Simulation summary

Within PBEsol, the rhombohedral InGaNSb (11-20) surface in R3m (3.9 Å slab) is found to have a specific surface energy of 0.31 J m⁻².